* monoclinic ordered BeSiP1.5As0.5 in Pm, P1 order with 50% unlike pairs: DFT (r2SCAN) E − E(C2 ordering) 81.43 meV atom⁻¹
* rhombohedral La1 Rb1 S2 in R-3m: DFT (PBEsol) hole effective mass (harmonic mean over directions) 0.750 m_e, GH 23.05 GPa, VRH Young's modulus 58.13 GPa, C11 80.13 GPa, C12 25.18 GPa
* rhombohedral Al1 B3 P4 in R3m: DFT (PBEsol) atomic volume 13 A^3/atom
* BaLa2MgS5 in I4/mcm, +1% uniaxial strain along [110]: DFT (PBEsol) hole effective mass (harmonic mean over directions) 0.688 m_e, elastic strain energy 0.613 meV atom⁻¹, uniaxial stress (tension positive) 0.858 GPa